Simulation summary

Calculations on a zinc–arsenic defect pair (ZnSi–AsSi) in c-Si (charge 0, spin 1/2, about Cs symmetry, nucleus: Si with 3 Si at 2.33 to 2.36 Å and 1 Zn at 2.41 Å, with the most spin, mean of 2 alike) with DFT-HSE06 (remark: the isotropic part lacks core polarization) yield a ²⁹Si isotropic hyperfine coupling constant of -70.2 MHz and a silicon-29 dipolar hyperfine coupling constant (A∥ − A_iso)/2 of -23.8 MHz.